Computed values

DFT-r2SCAN run on P substituting for Si at the Σ5 (310)[001] symmetric tilt grain boundary in fluorite CoSi2, substituting on the most compressed Si site, one solute atom per 0.89 nm² (remark: not checked against measurements) finished: segregation energy from substitutional solution in the CoSi2 bulk (negative when the solute is bound) = -0.12 eV